{"compound": "Cd2Al6Te11", "space_group": "P1", "method": "r²SCAN+rVV10", "density [g/cm3]": 4.87, "signed distance to the hull of all other phases (positive above) [meV/atom]": 2, "E_coh [eV per atom]": 3.32}
{"compound": "TaNbSi4", "space_group": "F222", "method": "r²SCAN+rVV10", "shear modulus μ [GPa]": 131, "elastic modulus (E) [GPa]": 316}
{"compound": "Sc3NiPt2(10-12) surface", "space_group": "P-3m1", "system": "ISPIN = 1", "method": "r2SCAN", "work function φ [eV]": 3.6}
{"compound": "RhZr4Te8", "space_group": "P-3m1", "method": "r2SCAN", "formation energy [eV per atom]": -1.0}